DFT results

crystal & symmetry & functional & net magnetic moment [μB per atom] \\
\hline
Rb2Sc2US6 & C2/m & r2SCAN+rVV10 & 0.0 \\
BaAuGe & P63/mmc & r2SCAN & 0.0 \\
orthorhombic CeMnAl$_{2}$ & No. 63 & r2SCAN & 0.0 \\
rhombohedral PbCo$_{2}$SbO$_{6}$ & No. 146 & r2SCAN+U & 0.0 \\
cubic VMnRuZn & No. 216 & r2SCAN & 0.5 \\
TlMnPaO6 & P312 & r2SCAN & 0.0 \\
monoclinic La$_{8}$Co$_{3}$Rh$_{2}$ & No. 12 & r2SCAN & 0.0 \\
orthorhombic Na$_{2}$CdRhF$_{8}$ & No. 65 & r2SCAN & 0.0 \\
inverse spinel Ni$_{2}$FeS$_{4}$ & No. 74 & r2SCAN & 0.2 \\
trigonal CaRh$_{2}$O$_{6}$ & No. 162 & r2SCAN & 0.0 \\
tetragonal La$_{4}$YMg$_{3}$ & No. 123 & r2SCAN & 0.0 \\
hexagonal RuNb$_{3}$S$_{6}$ & No. 182 & r2SCAN & 0.0 \\
SrPuO3 & Pnma & r2SCAN+U & 0.8 \\
tetragonal Y$_{2}$Mn$_{3}$Si$_{5}$ & No. 128 & r2SCAN & 0.2 \\
Zr6Co23 & Fm-3m & r2SCAN & 1.1 \\
monoclinic La$_{8}$IrPt$_{2}$ & No. 12 & r2SCAN & 0.1 \\